Simulation summary

Crystal; Symmetry; System; Theory; Remark; Result
CaLa4Ag5; P4/mmm; neutral Ag-on-Ca antisite, 40-atom cell; SG4; -; near-Fermi-level density of states (DOS, window half-width ≈ 0.4 eV) 0.990 states/eV per atom
Ca3Pd2In3Ge; P-62m; -; SevenNet-0 (machine-learned potential); -; bulk elastic modulus 56 GPa
RuNi3Si8; Fmmm; Ga substituting for Si, 1 in 16; optB88-vdW; -; near-Fermi-level density of states (DOS, window half-width ≈ 0.4 eV) 0.267 states/eV per atom
trigonal Al2Ga2NP3; P3m1; (11-20) face, 7.3 Å thick film; PBEsol+D3; doubtful: it includes the strain energy of another functional's geometry; surface energy σ 0.74 J m⁻²
Rh3NiGa2; P4/mmm; -; DFT (r2SCAN); -; "near-Fermi-level density of states (DOS, window half-width ≈ 0.4 eV) 0.513 states/eV per atom; spin polarisation near the Fermi level -51.56 %; maximum spin magnetic moment on a single atom 1.029 μB"
Np2NSb; R-3m; -; PBEsol+SOC; -; "near-Fermi-level density of states (DOS, window half-width ≈ 0.4 eV) 2.149 states/eV per atom; maximum spin magnetic moment on a single atom 2.905 μB; maximum absolute site-resolved orbital moment m_orb 2.444 μB"
tetragonal AlAu2La2; P4/mbm; neutral vacancy on the Al sublattice, supercell size: 30 atoms, reference: pure elements; r2SCAN+SOC; doubtful: it includes the strain energy of another functional's geometry; ΔEf 1.18 eV
monoclinic NiCo; C2/m; -; MEAM (force field); -; mean atomic volume 11.0 A^3/atom